First-principles data

[rev-vdW-DF2] InB3N2As2 (Pmm2): E_f = 0.35 eV atom⁻¹
[PBEsol] wurtzite-derived Mg2SbN3: θ_D^el = 511.1 K
[GFN1-xTB (tight binding)] monoclinic In2Ga2P3As (Pm): average volume per atom = 24.3 A^3/atom
[MACE-MPA-0 (machine-learned potential)] orthorhombic ZrV3N4 (Cmmm): average volume per atom = 9.5 A^3/atom
[r2SCAN+D3(BJ)] triclinic C5H6N2Se4 (P-1), at a pressure of 6 GPa: volumetric mass density = 3.769 g/cm³, mean distance to the closest neighbouring atom = 1.299 angstrom, d_avg (Se site to first-shell neighbours) = 1.782 angstrom
[WC] Ag3SbO4 (C2/c): N(E) within ~0.4 eV of E_F = 0.284 states/eV per atom
[BEEF-vdW] tetragonal HfMn2Ga5 (I4/mmm), FM spin arrangement: N(E) within ~0.4 eV of E_F = 0.431 states/eV per atom, spin polarisation near the Fermi level = -8.96 %, highest spin magnetic moment among all atomic sites = 2.669 Bohr magnetons
[PBEsol] tetragonal CaNi2As2 (P4/nmm): average volume per atom = 15.9 A^3/atom
[HSE06] Li2HfZr3N6 (Cm), at 6 GPa: lattice parameter along the a axis = 16.08 angstrom, lattice constant b = 3.205 angstrom, lattice parameter c = 5.554 angstrom, volumetric mass density = 6.800 g/cm³, mean distance to the closest neighbouring atom = 2.158 angstrom, min. N–1NN distance = 2.085 angstrom
[AK13] monoclinic H8Ni3P2O12 (P21/c): calculated bandgap = 2.41 eV
[r2SCAN+D3(BJ)] orthorhombic C5H5BrClN (Pca21), at a pressure of 0.5 GPa: maximum first-shell H–neighbour separation r_max = 1.082 angstrom, ΔV/V_0 = -3.333 %
[r2SCAN] SrPd2GeP (I4mm): E_f = -0.83 eV atom⁻¹